Crystal, Space group, Theory, Mean atoms-in-molecules (AIM) basin volume for Pb [Å^3], Mean atoms-in-molecules (AIM) basin volume for Ac [Å^3], Mean atoms-in-molecules (AIM) basin volume for O [Å^3], Mean atoms-in-molecules (AIM) basin volume for F [Å^3]
AcPbO2F, "P21/m, monoclinic", r2SCAN meta-GGA, 32.2, 23.2, 16.1, 17.7